{"compound": "wurtzite zinc oxide", "space_group": "P6_3mc, no. 186", "system": "Zn-site Ni (NiZn), in its lowest form at each charge", "method": "HSE06", "remark": "a doubtful electronic state; it may have changed its form; not checked against measurements", "change in defect formation energy at -2% biaxial strain in the (001) plane for charge state 0 [meV]": -19}